Calculated properties

CdAs2(001) surface in P2_1/c, 8.2 Å film
functional: PBEsol
ionization energy: 4.6 eV

Ti2Ru3Ga in P-3m1, neutral Ti-on-Ga antisite defect, 36-atom cell
functional: r2SCAN
density of states within about 0.4 eV of the Fermi level: 0.474 states/eV per atom

Fe4Co3NiB4 in Amm2
functional: PBEsol
density of states within about 0.4 eV of the Fermi level: 0.934 states/eV per atom
spin polarisation near the Fermi level: -26.15 %
largest spin moment on one atom: 1.698 μB

Ta2VC2(11-20) surface in R-3m, 6.1 Å film
functional: HISS+SOC
density of states within about 0.2 eV of the Fermi level: 0.359 states/eV per atom

InSeO3F(001) surface in P-1, 13.0 Å film
functional: PBEsol
electron affinity: 4.0 eV

HgZnSn2Sb4 in I-4
functional: r²SCAN+SOC
formation energy: -0.1 eV per atom

Zn2SiO4-II, Sc-for-Zn substitution, 1 in 8
functional: HSE06
calculated widest gap near the Fermi level: 4.387 eV
calculated gap between filled and empty levels: 0.000 eV
measured: undoped Zn2SiO4 (willemite, R-3): band gap 5.4 eV

SrPd2P4(100) surface in I4/mmm, 13.8 Å film
functional: HISS
ionization energy: 4.7 eV